DFT results

hydroxylated α-Al₂O₃(0001) (15.3 bridging OH/nm²), C atom (in C2H5Al; bonded to 3 H and C) of the adsorbed product of the step O-H* + O-AlEt2* → (O)2AlEt* + C2H6 (earlier: AlEt3 monomer binds at O-H and loses Et as C2H6), adsorbed at an areal density of 0.73/nm²
functional: r2SCAN on r2SCAN+rVV10 geometries
remark: the product may have lower forms
Bader effective charge of carbon in the ground state: 0.03 e
final-state Bader charge of C, including the core-hole charge: -1.08 e
Bader electron gain ΔN of the adsorbate in response to core ionization (overestimates the transferred charge): 0.08

perovskite-structured SrSnO₃, Pnma phase, (001) film biaxially strained by +2%, pseudocubic setting with a ≤ b
functional: DFT-LDA
remark: the same calculation in PBEsol on the r2SCAN+rVV10 structure missed its lab check
ε∞ along a: 4.51
b-axis optical permittivity: 4.51
ε∞ along c: 4.41

a-SiO₂ slab with 4.1 surface OH per nm², (2,4-dimethylpentadienyl)(ethylcyclopentadienyl)ruthenium adsorbed on a full inhibitor layer of butylphosphonic acid (bound by BuPO3H2 + OH* → PC4H10O3* + H2O; 3.4 per nm²), 1.45 nm² of surface per supercell
functional: transition-state theory on ωB97M-V//r2SCAN+rVV10
remark: not checked against measurements; one patch of a glass that a learned potential made; the slab has a lower form; with estimated vibrations
kB T² d ln k_des/dT for molecular desorption at 250 °C: 0.76 eV
lg(k_des/s⁻¹), molecular desorption, T = 150 °C: 9.8
lg(k_des/s⁻¹), molecular desorption, T = 250 °C: 11.6
lg(k_des/s⁻¹), molecular desorption, T = 350 °C: 12.8

gas-phase dissociative electron attachment e⁻ + MoCpH(CO)2 → MoCpH(CO)⁻ + CO
functional: PBE0-D3(BJ)//ωB97X-D3(BJ)
remark: not checked against measurements; a ground state's spin is unsure
0 K thermochemical threshold energy: 0.89 eV

Sn-doped InP (F-43m, 7.3×10²⁰ cm⁻³, 3.7% of In sites substituted), neutral dopants in a periodic supercell, lattice constants fixed at the undoped r2SCAN+rVV10 values, without SOC
functional: HSE06 on r2SCAN geometries
remark: this method missed its lab check
calculated shift in band-gap energy when the undoped host is given as many electrons, balanced by a uniform positive background charge: -0.043 eV

InGaZnO₄ in the amorphous phase, O atom (neighbours Ga at 1.79 Å (which has 4 O), Zn at 1.98 Å (3 O), In at 2.11 Å (6 O); 3.61 Å from the defect) at an O vacancy holding one H (charge -1; as H on metal; the missing O was bonded to 1 In, 1 Ga and 2 Zn; nearest metals Ga at 2.0 Å, In at 2.1 Å, Zn at 2.3 Å, Zn at 2.4 Å and In at 3.6 Å)
functional: HSE06 ΔSCF on r2SCAN geometries
remark: not checked against measurements; a learned potential made the glass; it may ionize in a larger cell; metals trap two of the electrons, and in HSE06 such forms are almost never as stable as charge +1; without the cell's charged background, about 0.2 eV higher per unit of positive charge
ΔBE(O 1s) relative to the O mean in the defect-free film: -0.82 eV

the gas-phase dissociative electron attachment e⁻ + AlCl2(NC4H8) → AlCl2 + NC4H8⁻, ligand: pyrrolidino
functional: ωB97M-V//ωB97X-D3(BJ)
remark: not checked against measurements
0 K thermochemical threshold energy: 3.51 eV

Fe–In pair (neutral atoms, isolated), lowest-energy spin-unrestricted solution found
functional: scalar-relativistic r2SCAN
number of unpaired electrons (nα − nβ) at r = 0.3 Å: 1
number of unpaired electrons (nα − nβ) at r = 0.35 Å: 1
number of unpaired electrons (nα − nβ) at r = 0.4 Å: 1
number of unpaired electrons (nα − nβ) at r = 0.5 Å: 1
number of unpaired electrons (nα − nβ) at r = 0.6 Å: 1
number of unpaired electrons (nα − nβ) at r = 0.7 Å: 1

single N-for-Ir substitution in the uppermost atomic plane of Ir(111), structural relaxation displaces nitrogen from the site
functional: r2SCAN+rVV10 on rescaled rev-vdW-DF2 geometries
remark: the same calculation in rev-vdW-DF2 missed its lab check on pure metals; metastable, as the impurity lies lower away from the site
formation energy of substitutional N at the Ir site relative to NH₃(g) − 3/2 H₂(g) and Ir(s): 2.52 eV
energy change on moving the impurity to this site from an equivalent site 4.4 Å below the surface: -2.19 eV

B interstitial at the Σ5 (310)[001] symmetric tilt GB of CsCl-structured RuAl, number of solute atoms per unit GB area = 3.55 nm⁻²
functional: LAK + Landauer transport
remark: the same calculation in r2SCAN missed its lab check on pure metals' clean boundaries; the solute changed the boundary's structure; may not be converged
excess specific resistance relative to the clean boundary: -0.27 fΩ m²
RA: 2.30 fΩ m²
⟨R⟩, average electron reflection probability: 75.0 %
Landauer conductance per unit area: 0.3255 ×10¹⁵ S/m²

β-Si₃N₄(0001) bearing 6.0 NH₂ groups and 6.0 NH groups per nm², reaction N-SiCl3* + N2H4 → N-SiCl2(NHNH2)* + HCl (co-reactant's ligand exchange; following N-H* + SiCl4 → N-SiCl3* + HCl; the grafted Si is bonded to one NH of the surface), slab model with a 1.50 nm² lateral cell
functional: ωB97M-V//r2SCAN+rVV10
remark: not checked against measurements; other bonds change too
overall reaction energy, from separated reactants to separated products: 0.28 eV
reaction energy from separated reactants to adsorbed products, before desorption: -0.78 eV
desorption energy E_des (gaseous product): 1.07 eV

polar orthorhombic (Pca21) Hf0.75Zr0.25O2, stress-free, one quasi-random Hf24Zr8O64 cell, lowest unconstrained path found for polarization reversal in 32 formula units
functional: DFT-LDA
remark: not checked against measurements
switching barrier Eb: 57.7 meV per formula unit

δ-Ni₃Sb, with b the longer of the a and b axes
functional: r2SCAN meta-GGA
remark: not checked against measurements
open Fermi surface sheets as a percentage of total Fermi surface area: 85 %
closed hole pockets, proportion of FS area: 16 %

4H-SiC in P6₃mc, hexagonal, V_C-V_Si, h site of Si, k site of C, net magnetization 2 μB in the 0 charge state and 1 μB in the -1 charge state, -1 charge state in a metastable structure
functional: HSE06 hybrid DFT
remark: the spin is unsure; such values missed their lab check
free-to-bound emission linewidth at 0 K (electron capture in charge state 0): 0.36 eV
emission linewidth at 0 K for hole capture by the -1 charge state: 0.36 eV

aqueous cleavage of the Hf-O bond of Hf(OH)3-OZr(OH)3 (a cluster model of doped or mixed HfO2) by HF2⁻, 1 M etchant, 3 extra explicit solvent waters, competing path to the lowest found, bond from metal to incoming group forms first
functional: ωB97M-V/SMD//B3LYP-D4
remark: this method missed its lab check; the metal has fewer neighbors than in many solids, so may react far more easily than its film; the metal may hold too few waters; ωB97M-V's barriers on metals are below measured ones; forms with a further bridge, which can be much lower, were left out
Gibbs free energy barrier at 25 °C (largest rise from the reactants or any preceding minimum): 62.5 kJ/mol

F–Al pair (neutral atoms, isolated), head-on impact, CM-frame energies, lowest electronic state obtained
functional: scalar-relativistic MP2
remark: not checked against measurements
minimum internuclear distance at a collision energy of 1000 eV: 0.3227 Å
minimum internuclear distance at a collision energy of 3000 eV: 0.1918 Å

wurtzite Ga₀.₇₅Sc₀.₂₅N containing 50 at.% aluminum relative to total cations, cell relaxed to zero stress, single Al₂₄Sc₁₂Ga₁₂N₄₈ SQS, all units switched together via the layered hexagonal phase
functional: r2SCAN+rVV10
remark: not checked against measurements
switching barrier Eb: 172.1 meV per formula unit
energy of the polarization-reversed state with respect to the starting state, for a fixed dopant arrangement: 2.8 meV per formula unit

the reaction OCHNCHO* + O* → OCHNCO* + OH* on Cu(111)
functional: r2SCAN+rVV10//rev-vdW-DF2
remark: the same calculation in rev-vdW-DF2 missed its lab check
reaction barrier referenced to the separately adsorbed reactants: 1.62 eV

In₂O₃ in the amorphous phase, O atom (bonded to 3 In; 1.68 Å from the defect) at interstitial H (charge -1; as a hydroxyl; nearest metals In at 2.6 Å, In at 2.6 Å, In at 2.8 Å, In at 2.9 Å and In at 3.0 Å)
functional: HSE06 on r2SCAN geometries
remark: such values missed their lab check; a learned potential made the glass; it may ionize in a larger cell; metals trap two of the electrons, and in HSE06 such forms are almost never as stable as charge +1; includes a lasting rearrangement of the glass
¹⁷O QCC (C_Q): 5.19 MHz

antipolar o-Hf₀.₅Zr₀.₅O₂ (010) film (Pbca, freestanding, 6 cation layers thick), orientation given for a 10.0 Å × 5.2 Å × 5.1 Å cell, alternating hafnium and zirconium planes, biaxial strain ε = +1.5%, bare surfaces
functional: LDA on r2SCAN+rVV10 geometries
remark: not checked against measurements
surface energy γ (mean of both faces, relative to the equally strained crystal): 1.8 J/m2
energy relative to the unstrained bulk monoclinic (P21/c) phase: 547.6 meV per cation
parent-crystal energy at the film's strain, referenced to the bulk monoclinic P21/c phase at zero strain: 66.9 meV per cation
vacuum-level difference ΔE_vac between the two sides (absolute value): 0.03 eV

Ta3Ge in I-4, r2SCAN structure
functional: GGA-PBEsol
Sharvin conductance per unit area through the (001) plane: 0.183 ×10¹⁵ S/m²
Sharvin conductance per unit area through the (100) plane: 0.230 ×10¹⁵ S/m²
Sharvin conductance per unit area through the (110) plane: 0.229 ×10¹⁵ S/m²
Sharvin conductance per unit area through the (101) plane: 0.198 ×10¹⁵ S/m²
Sharvin conductance per unit area through the (111) plane: 0.205 ×10¹⁵ S/m²

orthorhombic Pca2_1 ZrO₂:Al (6.25% of cation sites) with compensating vacancies on 1.56% and additional uncompensated vacancies on 1.56% of the O sites, fully relaxed, one Zr₃₀Al₂O₆₂ SQS, lowest unconstrained polarization switching pathway found for 32 f.u.
functional: r2SCAN+rVV10
remark: the saddle is unconfirmed
V‡ per cation site: 33.23 Å^3
calculated VBM–CBM gap (at the transition state): 1.7 eV

amorphous oxide of Ga and Zn in the atomic ratio 2:1, Ga atom (bonded to 4 O; 3.26 Å from the defect) at an O vacancy holding one H (charge +1; as H on metal; the missing O was bonded to 3 Ga; nearest metals Ga at 1.8 Å, Ga at 2.0 Å, Ga at 2.3 Å, Zn at 3.2 Å and Ga at 3.3 Å)
functional: LAK on r2SCAN geometries
remark: such values missed their lab check; a learned potential made the glass
C_Q(⁷¹Ga): 13.3 MHz

elementary step C₂H₅* → CH₃* + CH₂* on TiN(100) with mixed N/Ti termination
functional: optB88-vdW//rev-vdW-DF2
remark: not checked against measurements
reaction energy relative to isolated adsorbed species, without coadsorbate interactions: 1.30 eV